DFT results

Within PBE, YLuO3 [P3m1] (-3% biaxial strain in the (0001) plane) is found to have an atomic volume of 13.1 Å³ per atom.